Calculations on V₂Si₄O₁₃ (space group C2) (element: Li) with r2SCAN+U yield an avg. E_bind per interstitial Li atom of 3.36 eV, a mean lithium intercalation potential of 3.36 V, a volumetric swelling on lithium uptake of -2.3 %, an incorporated Li content x (atoms/f.u.) of 1 and an energy above competing phases after full Li insertion of 67 meV/atom. With r2SCAN+U, we obtain for KFeSi₄O₁₀ (space group P2₁2₁2) (element: Li) an avg. E_bind per interstitial Li atom of 2.79 eV, a mean lithium intercalation potential of 2.79 V, a volumetric swelling on lithium uptake of 5.0 % and an energy above competing phases after full Li insertion of 25 meV/atom. With r2SCAN, we obtain for K₄MgCrMo₂O₁₂ (space group P-3) (element: Li) an avg. E_bind per interstitial Li atom of 1.91 eV, a mean lithium intercalation potential of 1.91 V, a volumetric swelling on lithium uptake of -1.5 %, an incorporated Li content x (atoms/f.u.) of 1 and an energy above competing phases after full Li insertion of 74 meV/atom. With r2SCAN+U, we obtain for NiTc₂O₈ (space group P-3) (element: Li) an avg. E_bind per interstitial Li atom of 2.67 eV, a mean lithium intercalation potential of 2.67 V, a volumetric swelling on lithium uptake of -10.8 %, an incorporated Li content x (atoms/f.u.) of 1 and an energy above competing phases after full Li insertion of 56 meV/atom. With r2SCAN+U, we obtain for NiRe₂O₈ (space group P-3m1) (element: Li) an avg. E_bind per interstitial Li atom of 1.99 eV, a mean lithium intercalation potential of 1.99 V, a volumetric swelling on lithium uptake of -11.6 %, an incorporated Li content x (atoms/f.u.) of 2 and an energy above competing phases after full Li insertion of 124 meV/atom. With r2SCAN+U, we obtain for HfV2O7 (space group Pa-3) (element: Li) an avg. E_bind per interstitial Li atom of 1.86 eV, a mean lithium intercalation potential of 1.86 V, a volumetric swelling on lithium uptake of 0.3 %, an incorporated Li content x (atoms/f.u.) of 0.25 and an energy above competing phases after full Li insertion of 33 meV/atom. With r2SCAN+U, we obtain for TiV₂WO₁₀ (space group P2₁) (element: Li) an avg. E_bind per interstitial Li atom of 2.43 eV, a mean lithium intercalation potential of 2.43 V, a volumetric swelling on lithium uptake of -2.8 %, an incorporated Li content x (atoms/f.u.) of 1 and an energy above competing phases after full Li insertion of 67 meV/atom. With r2SCAN+U, we obtain for VSi₂O₆ (space group P-1) (element: Li) an avg. E_bind per interstitial Li atom of 2.82 eV, a mean lithium intercalation potential of 2.82 V, a volumetric swelling on lithium uptake of 0.9 % and an energy above competing phases after full Li insertion of 22 meV/atom. With r2SCAN+U, we obtain for Fe₂W₂MoO₁₂ (space group Pbcn) (element: Li) an avg. E_bind per interstitial Li atom of 3.02 eV, a mean lithium intercalation potential of 3.02 V, a volumetric swelling on lithium uptake of 1.7 %, an incorporated Li content x (atoms/f.u.) of 2 and an energy above competing phases after full Li insertion of 49 meV/atom. Calculations on K₂V(PO₄)₂ (space group P-3) (element: Li) with r2SCAN+U yield an avg. E_bind per interstitial Li atom of 2.93 eV, a mean lithium intercalation potential of 2.93 V, a volumetric swelling on lithium uptake of 3.7 % and an energy above competing phases after full Li insertion of 27 meV/atom.